DFT results

[r²SCAN] amorphous InGaZnO4 of low density (5.53 g/cm³), Zn atom (bonded to 4 O; to 5 O without the defect; 2.49 Å from the defect) at an O vacancy holding two H (charge 0; as two H on metals; the missing O was bonded to 2 In and 2 Zn; nearest metals In at 2.0 Å, Zn at 2.2 Å, In at 2.3 Å, Zn at 2.5 Å and Zn at 3.5 Å) (remark: not checked against measurements; a learned potential made the glass; with the core hole its sign may differ): initial-state ΔBE(Zn 1s) vs. the Zn mean in the defect-free film = 0.06 eV, Zn 1s binding energy shift in the initial-state approximation, relative to the same atom without the defect = 0.32 eV